Computed values

Calculations on an O atom (bonded to 2 In and 1 Ga; to 3 In and 1 Ga without the defect; 2.55 Å from the defect) at interstitial H (charge -1; as H on metal; nearest metals In at 1.7 Å, In at 2.7 Å, In at 2.9 Å, In at 3.3 Å and In at 3.4 Å) in a-In-Ga-O (cation ratio In:Ga = 2:1) with r2SCAN (remark: not checked against measurements; a learned potential made the glass; usually not the lowest form at this charge; includes a lasting rearrangement of the glass; without the cell's charged background, about 0.2 eV higher per unit of positive charge; with the core hole its sign may differ) yield an initial-state O 1s binding-energy shift (relative to its element's mean in the defect-free film) of -0.19 eV and an initial-state O 1s binding-energy shift (relative to the same atom without the defect) of -0.17 eV.